formula, symmetry, case, functional, remark, result
monoclinic ZrO2, P21/c, vacancy of O next to a vacancy of Zr, HSE06, the host may rearrange around v_O–v_Zr(+2); a lower state of v_O–v_Zr(+2) may be missing; the host may rearrange around v_Zr(0); v_Zr can rearrange into a lower defect, complex binding energy for (V_O-V_Zr)^2+ from V_O^2+ + V_Zr^0 (energy released on pairing) 0.85 eV
monoclinic HfO2, -, barium-vacancy pair (Ba_Hf–V_O), PBE0, -, complex binding energy for (Ba_Hf-V_O)^0 from Ba_Hf^2- + V_O^2+ (energy released on pairing) 2.96 eV; complex binding energy for (Ba_Hf-V_O)^1- from Ba_Hf^2- + V_O^1+ (energy released on pairing) 1.91 eV; complex binding energy for (Ba_Hf-V_O)^2- from Ba_Hf^2- + V_O^0 (energy released on pairing) 0.77 eV; complex binding energy for (Ba_Hf-V_O)^3- from Ba_Hf^2- + V_O^1- (energy released on pairing) 0.50 eV